Calculated properties

isolated carbon adatom on an unsupported 2H-MoS2 monolayer | rev-vdW-DF2 | ground-state charge for electron chemical potential at midgap: 0.00 e